Computed values

RbGeBi (space group P63mc) | LDA (remark: doubtful: it includes the strain energy of another functional's geometry) | formation energy per atom: -0.2 eV per atom
TaZrCN (space group R-3m) | TPSS (remark: doubtful: it includes the strain energy of another functional's geometry) | formation energy per atom: -1.2 eV per atom
NaCuHgSiS4 (space group I-4) | HSE06 | formation energy per atom: -0.7 eV per atom
CaCd2S3 (space group C2/m) | LDA (remark: doubtful: it includes the strain energy of another functional's geometry) | formation energy per atom: -1.2 eV per atom
Cr8Ta (space group I4/mmm) | r²SCAN | formation energy per atom: 0.3 eV per atom
Au3Ni4 (space group C2/m) | r²SCAN | formation energy per atom: 0.1 eV per atom
La9Co2Sn3 (space group P-3m1) | PET-OMat-S (machine-learned potential) | formation energy per atom: -0.4 eV per atom
ZnAlSbSe (space group R3m) | WC | formation energy per atom: -0.3 eV per atom